| crystal | symmetry | theory | result |
|---|---|---|---|
| orthorhombic Zn13Al3 | Amm2, no. 38 | r²SCAN | elastic tensor component C11 124 GPa; elastic tensor component C12 69.4 GPa; elastic tensor component C13 71.2 GPa; elastic tensor component C22 82.3 GPa; elastic tensor component C23 70.3 GPa; elastic tensor component C33 159 GPa |
| La3AsP2 | I4/mmm | r2SCAN+rVV10 | elastic tensor component C11 135 GPa; elastic tensor component C12 64.5 GPa; elastic tensor component C13 27.3 GPa; elastic tensor component C33 174 GPa; elastic tensor component C44 35.1 GPa; elastic tensor component C66 72.8 GPa |